With r²SCAN+rVV10, we obtain for C12H12Cl4CuN2 (#2) a DOS effective mass m_d* of the conduction band of 6.2 m₀, a N_c at 300 K of 3.8e+20 cm⁻³, a gap to the next-higher conduction band in the same spin channel of 0.00 eV, a density-of-states mass m_d* for holes of 16 m₀, an effective valence band density of states (300 K) of 1.6e+21 cm⁻³ and a separation of the two highest valence bands in the VBM spin channel of 0.66 eV.
With r²SCAN+rVV10, we obtain for CuCdCl4·4H2O (#2) a DOS effective mass m_d* of the conduction band of 20 m₀, a N_c at 300 K of 2.3e+21 cm⁻³, a gap to the next-higher conduction band in the same spin channel of 2.36 eV, an effective mass of a hole (m*_h) of 3.8 m₀, an in-plane hole effective mass of 2.5 m₀ and a density-of-states mass m_d* for holes of 6.0 m₀.
With r²SCAN+rVV10, we obtain for AgBaInP2 (#12) a DOS effective mass m_d* of the conduction band of 0.19 m₀, a N_c at 300 K of 2.1e+18 cm⁻³, an energy separation between the two lowest conduction bands of 0.63 eV, an effective mass of a hole (m*_h) of 0.56 m₀, a density-of-states mass m_d* for holes of 0.95 m₀ and an effective valence band density of states (300 K) of 2.3e+19 cm⁻³.
Calculations on AuPSSe2Tl (#12) with r²SCAN+rVV10 yield a DOS effective mass m_d* of the conduction band of 0.59 m₀, a N_c at 300 K of 1.1e+19 cm⁻³, an energy separation between the two lowest conduction bands of 0.31 eV, an effective mass of a hole (m*_h) of 0.86 m₀, a density-of-states mass m_d* for holes of 1.4 m₀ and an effective valence band density of states (300 K) of 4e+19 cm⁻³.
With r²SCAN+rVV10, we obtain for K2As2Se3S (P1) a DOS effective mass m_d* of the conduction band of 1.9 m₀, a N_c at 300 K of 6.5e+19 cm⁻³, an energy separation between the two lowest conduction bands of 0.40 eV, an effective mass of a hole (m*_h) of 2.5 m₀, a density-of-states mass m_d* for holes of 6.0 m₀ and an effective valence band density of states (300 K) of 3.7e+20 cm⁻³.
Calculations on As2Ba2MnO8 (#14) with r²SCAN+U yield a DOS effective mass m_d* of the conduction band of 0.45 m₀, a N_c at 300 K of 7.6e+18 cm⁻³, a gap to the next-higher conduction band in the same spin channel of 0.51 eV, a density-of-states mass m_d* for holes of 17 m₀, an effective valence band density of states (300 K) of 1.7e+21 cm⁻³ and a separation of the two highest valence bands in the VBM spin channel of 0.00 eV.
Calculations on BaSnS2 (Pm) with r²SCAN+rVV10 yield a DOS effective mass m_d* of the conduction band of 0.63 m₀, a N_c at 300 K of 1.3e+19 cm⁻³, an energy separation between the two lowest conduction bands of 1.35 eV, an effective mass of a hole (m*_h) of 0.39 m₀, a density-of-states mass m_d* for holes of 0.53 m₀ and an effective valence band density of states (300 K) of 9.6e+18 cm⁻³.
Calculations on C6H8FeN8O2S2 (#15) with r²SCAN+rVV10 yield a DOS effective mass m_d* of the conduction band of 9.4 m₀, a N_c at 300 K of 7.2e+20 cm⁻³, a gap to the next-higher conduction band in the same spin channel of 0.00 eV, an exchange splitting between the conduction band minima of the two spin channels of 0.53 eV, an effective mass of a hole (m*_h) of 40 m₀ and a density-of-states mass m_d* for holes of 13 m₀.
With r²SCAN+rVV10, we obtain for Cl8Cu2KTe (#2) a DOS effective mass m_d* of the conduction band of 8.6 m₀, a N_c at 300 K of 6.3e+20 cm⁻³, a gap to the next-higher conduction band in the same spin channel of 1.62 eV, an effective mass of a hole (m*_h) of 2.0 m₀, a density-of-states mass m_d* for holes of 2.9 m₀ and an effective valence band density of states (300 K) of 1.3e+20 cm⁻³.
Calculations on AuInSe2 (#84) with r²SCAN+rVV10 yield a DOS effective mass m_d* of the conduction band of 0.66 m₀, a N_c at 300 K of 1.4e+19 cm⁻³, an energy separation between the two lowest conduction bands of 0.29 eV, an effective mass of a hole (m*_h) of 0.87 m₀, a density-of-states mass m_d* for holes of 1.6 m₀ and an effective valence band density of states (300 K) of 5.1e+19 cm⁻³.
With r²SCAN+rVV10, we obtain for Se3SnZr (#62) a DOS effective mass m_d* of the conduction band of 3.1 m₀, a N_c at 300 K of 1.4e+20 cm⁻³, an energy separation between the two lowest conduction bands of 0.00 eV, an effective mass of a hole (m*_h) of 0.69 m₀, a density-of-states mass m_d* for holes of 1.2 m₀ and an effective valence band density of states (300 K) of 3.2e+19 cm⁻³.
With r²SCAN+rVV10, we obtain for ordered Sr3As0.5P1.5 (#14) a DOS effective mass m_d* of the conduction band of 0.24 m₀, a N_c at 300 K of 2.9e+18 cm⁻³, an energy separation between the two lowest conduction bands of 0.44 eV, an effective mass of a hole (m*_h) of 3.0 m₀, a density-of-states mass m_d* for holes of 4.4 m₀ and an effective valence band density of states (300 K) of 2.3e+20 cm⁻³.
Calculations on AcMo2NaO8 (#82) with DFT-r2SCAN yield a DOS effective mass m_d* of the conduction band of 3.9 m₀, a N_c at 300 K of 1.9e+20 cm⁻³, an energy separation between the two lowest conduction bands of 0.13 eV, an effective mass of a hole (m*_h) of 3.8 m₀, a density-of-states mass m_d* for holes of 8.7 m₀ and an effective valence band density of states (300 K) of 6.4e+20 cm⁻³.
With DFT-r2SCAN, we obtain for RbNbF5 (C2/c) a DOS effective mass m_d* of the conduction band of 15 m₀, a N_c at 300 K of 1.5e+21 cm⁻³, a gap to the next-higher conduction band in the same spin channel of 0.00 eV, an exchange splitting between the conduction band minima of the two spin channels of 0.48 eV, an effective mass of a hole (m*_h) of 4.4 m₀ and a density-of-states mass m_d* for holes of 14 m₀.
With r²SCAN+rVV10, we obtain for InIrSe3 (#12) a DOS effective mass m_d* of the conduction band of 1.4 m₀, a N_c at 300 K of 4.1e+19 cm⁻³, an energy separation between the two lowest conduction bands of 0.81 eV, an effective mass of a hole (m*_h) of 0.68 m₀, a density-of-states mass m_d* for holes of 1.1 m₀ and an effective valence band density of states (300 K) of 3.1e+19 cm⁻³.
With DFT-r2SCAN, we obtain for Cs2CdFe(CN)6 (Fm-3m) a DOS effective mass m_d* of the conduction band of 9.8 m₀, a N_c at 300 K of 7.7e+20 cm⁻³, an energy separation between the two lowest conduction bands of 0.00 eV, an effective mass of a hole (m*_h) of 4.5 m₀, a density-of-states mass m_d* for holes of 15 m₀ and an effective valence band density of states (300 K) of 1.4e+21 cm⁻³.
Calculations on Ag2F6Ru (#12) with DFT-r2SCAN yield a DOS effective mass m_d* of the conduction band of 17 m₀, a N_c at 300 K of 1.8e+21 cm⁻³, a gap to the next-higher conduction band in the same spin channel of 0.00 eV, an effective mass of a hole (m*_h) of 8.1 m₀, a density-of-states mass m_d* for holes of 9.1 m₀ and an effective valence band density of states (300 K) of 6.9e+20 cm⁻³.
Calculations on BaBiF7Mg (#14) with DFT-r2SCAN yield a DOS effective mass m_d* of the conduction band of 4.5 m₀, a N_c at 300 K of 2.4e+20 cm⁻³, an energy separation between the two lowest conduction bands of 0.00 eV, an effective mass of a hole (m*_h) of 5.7 m₀, a density-of-states mass m_d* for holes of 4.8 m₀ and an effective valence band density of states (300 K) of 2.7e+20 cm⁻³.
With r²SCAN+rVV10, we obtain for tripotassium phosphide (#194) a DOS effective mass m_d* of the conduction band of 0.19 m₀, a N_c at 300 K of 2.1e+18 cm⁻³, an energy separation between the two lowest conduction bands of 2.29 eV, an effective mass of a hole (m*_h) of 3.9 m₀, a density-of-states mass m_d* for holes of 11 m₀ and an effective valence band density of states (300 K) of 9.2e+20 cm⁻³.
With DFT-r2SCAN, we obtain for Be3Cs2S4 (#72) a DOS effective mass m_d* of the conduction band of 0.49 m₀, a N_c at 300 K of 8.5e+18 cm⁻³, an energy separation between the two lowest conduction bands of 0.59 eV, an effective mass of a hole (m*_h) of 2.0 m₀, a density-of-states mass m_d* for holes of 2.1 m₀ and an effective valence band density of states (300 K) of 7.4e+19 cm⁻³.
With r²SCAN+rVV10, we obtain for Br2CeCl2 (#13) a DOS effective mass m_d* of the conduction band of 43 m₀, a N_c at 300 K of 7.1e+21 cm⁻³, an energy separation between the two lowest conduction bands of 0.00 eV, an effective mass of a hole (m*_h) of 4.4 m₀, a density-of-states mass m_d* for holes of 7.8 m₀ and an effective valence band density of states (300 K) of 5.5e+20 cm⁻³.
With r²SCAN+rVV10, we obtain for Ag2I4Po (#87) a DOS effective mass m_d* of the conduction band of 2.7 m₀, a N_c at 300 K of 1.1e+20 cm⁻³, an energy separation between the two lowest conduction bands of 0.06 eV, an effective mass of a hole (m*_h) of 2.6 m₀, a density-of-states mass m_d* for holes of 4.3 m₀ and an effective valence band density of states (300 K) of 2.3e+20 cm⁻³.
Calculations on F7PaTl2 (#15) with DFT-r2SCAN yield a DOS effective mass m_d* of the conduction band of 27 m₀, a N_c at 300 K of 3.5e+21 cm⁻³, an energy separation between the two lowest conduction bands of 0.00 eV, an effective mass of a hole (m*_h) of 2.1 m₀, a density-of-states mass m_d* for holes of 3.3 m₀ and an effective valence band density of states (300 K) of 1.5e+20 cm⁻³.
With DFT-r2SCAN, we obtain for Be2H6Zn (#72) a DOS effective mass m_d* of the conduction band of 0.67 m₀, a N_c at 300 K of 1.4e+19 cm⁻³, an energy separation between the two lowest conduction bands of 0.61 eV, an effective mass of a hole (m*_h) of 1.5 m₀, a density-of-states mass m_d* for holes of 2.9 m₀ and an effective valence band density of states (300 K) of 1.3e+20 cm⁻³.
With r²SCAN+rVV10, we obtain for H2Rb2Te (#15) a DOS effective mass m_d* of the conduction band of 2.4 m₀, a N_c at 300 K of 9.6e+19 cm⁻³, an energy separation between the two lowest conduction bands of 0.16 eV, an effective mass of a hole (m*_h) of 6.4 m₀, a density-of-states mass m_d* for holes of 11 m₀ and an effective valence band density of states (300 K) of 9.5e+20 cm⁻³.
With r²SCAN+rVV10, we obtain for InNaRb2Sb2 (#72) a DOS effective mass m_d* of the conduction band of 1.9 m₀, a N_c at 300 K of 6.5e+19 cm⁻³, an energy separation between the two lowest conduction bands of 0.13 eV, an effective mass of a hole (m*_h) of 0.92 m₀, a density-of-states mass m_d* for holes of 1.7 m₀ and an effective valence band density of states (300 K) of 5.4e+19 cm⁻³.
With DFT-r2SCAN, we obtain for Ag5LaS4 (#12) a DOS effective mass m_d* of the conduction band of 0.16 m₀, a N_c at 300 K of 1.6e+18 cm⁻³, an energy separation between the two lowest conduction bands of 1.89 eV, an effective mass of a hole (m*_h) of 0.86 m₀, a density-of-states mass m_d* for holes of 1.9 m₀ and an effective valence band density of states (300 K) of 6.7e+19 cm⁻³.
Calculations on Ba2O3Pd (#71) with DFT-r2SCAN yield a DOS effective mass m_d* of the conduction band of 1.2 m₀, a N_c at 300 K of 3.5e+19 cm⁻³, an energy separation between the two lowest conduction bands of 2.34 eV, an effective mass of a hole (m*_h) of 2.0 m₀, a density-of-states mass m_d* for holes of 4.1 m₀ and an effective valence band density of states (300 K) of 2.1e+20 cm⁻³.
With r²SCAN+rVV10, we obtain for AgBr6InNa2 (#146) a DOS effective mass m_d* of the conduction band of 0.41 m₀, a N_c at 300 K of 6.7e+18 cm⁻³, an energy separation between the two lowest conduction bands of 3.31 eV, an effective mass of a hole (m*_h) of 2.4 m₀, a density-of-states mass m_d* for holes of 5.4 m₀ and an effective valence band density of states (300 K) of 3.1e+20 cm⁻³.
Calculations on LaSbTe (Pnma) with r²SCAN+rVV10 yield a DOS effective mass m_d* of the conduction band of 0.53 m₀, a N_c at 300 K of 9.7e+18 cm⁻³, an energy separation between the two lowest conduction bands of 0.42 eV, an effective mass of a hole (m*_h) of 0.38 m₀, a density-of-states mass m_d* for holes of 0.70 m₀ and an effective valence band density of states (300 K) of 1.5e+19 cm⁻³.
With r²SCAN+rVV10, we obtain for CsHoBeS3 (Cmcm) a DOS effective mass m_d* of the conduction band of 0.77 m₀, a N_c at 300 K of 1.7e+19 cm⁻³, an energy separation between the two lowest conduction bands of 0.36 eV, an effective mass of a hole (m*_h) of 0.91 m₀, a density-of-states mass m_d* for holes of 1.8 m₀ and an effective valence band density of states (300 K) of 6e+19 cm⁻³.
Calculations on EuKPSe4 (#11) with r²SCAN+rVV10 yield a DOS effective mass m_d* of the conduction band of 1.3 m₀, a N_c at 300 K of 3.6e+19 cm⁻³, a gap to the next-higher conduction band in the same spin channel of 0.24 eV, a density-of-states mass m_d* for holes of 43 m₀, an effective valence band density of states (300 K) of 7e+21 cm⁻³ and a separation of the two highest valence bands in the VBM spin channel of 0.00 eV.